{"formula": "Ba₂WMoO₈", "sg": "I4̄", "case": "Cl_O defect (next to 1 W), 1-in-16 replacement", "xc": "GGA-PBEsol", "remark": "doubtful: differences from other cells or methods may come from unequal k-meshes, smearings or other settings", "largest atomic spin magnetic moment [μ_B]": 0.228}
{"formula": "TiNb₂CN₂(110) slab", "sg": "I4/mmm", "case": "film thickness 6.5 Å", "xc": "rev-vdW-DF2", "N(E) within ~0.2 eV of EF [states/eV per atom]": 0.473}
{"formula": "ZnSiO₃ ilmenite", "case": "Co_Zn defect, 1-in-8 replacement", "xc": "r2SCAN+rVV10", "substitutional energy [eV]": 1.09}
{"formula": "Ca2Mg3Ag", "sg": "P63/mmc", "xc": "r²SCAN", "volume [Å³ per atom]": 26.0}